Computed values

Formula  Theory  CBM of the top layer relative to the bottom layer [eV]
monolayer PtSeTe stacked on monolayer BiITe  r2SCAN+rVV10 with HSE06 band edges  0.869
monolayer In2Se3-tet stacked on monolayer WTeSe  r2SCAN+rVV10 with HSE06 band edges  -0.0538
SnS2 on WSeS  r2SCAN+rVV10 with HSE06 band edges  -0.905
monolayer CdCl₂ stacked on monolayer CdI₂  r2SCAN+rVV10 with HSE06 band edges  -0.0149